Computed values

With HSE06 ΔSCF on r²SCAN+rVV10 geometries, we obtain for an Al atom (in AlCl2; bonded to 2 Cl, and to 2 O of the surface) of the adsorbed product of the step O-H* + AlCl3 → O-AlCl2* + HCl on amorphous HfO2 with 6.7 OH groups/nm² (areal coverage of 0.84 per square nanometer) (remark: its lab check passed, but had no case like this; one small patch, and a learned potential made the glass; its calibration, in a metal, may not carry over; the product may have lower forms) an Al 2p3/2 binding energy (referenced to the vacuum level of the adsorbate-free surface, calibrated to one measured line) of 78.75 eV. With PBEsol, we obtain for the Ni vacancy on Ni/Si-terminated δ-Ni2Si(011) (unreconstructed surface, lowest-energy termination) (remark: the same calculation in r2SCAN missed its lab check on pure metals' adatoms; a lower path may exist; may depend on the cell's size; may not be converged with the cell's size; this ideal face wouldn't be stable in equilibrium) a diffusion barrier E_m along [100] of 1.53 eV and a migration barrier across [100] of 1.42 eV. With PBE0-D3(BJ)//ωB97X-D3(BJ), we obtain for gaseous LaH(NEtMe)2 (name: bis(ethylmethylamido)hydridolanthanum) (remark: not checked against measurements) a vertical ionization energy of 7.05 eV, an adiabatic ionization potential of 6.60 eV, a vertical electron affinity of 0.36 eV, an adiabatic electron affinity EA_ad of 0.46 eV and an anion VDE of 0.63 eV. With PBEsol ΔSCF on r²SCAN+rVV10 geometries, we obtain for an O atom (bonded to C, and to 2 Cu of the surface; one of 2 alike) of intact adsorbed Mo(CO)6 on bare Cu(100) (coverage 0.99 per nm²) (remark: its lab check passed, but had no case like this; at best metastable, as a reacted form is lower) an O 1s BE (vs. E_F, one-point calibration to experiment) of 531.44 eV.